Nb7Sn (space group I4/mmm), (110) plane strained biaxially by +1.2% by DFT (PBEsol) => V/N 18.1 Å3/atom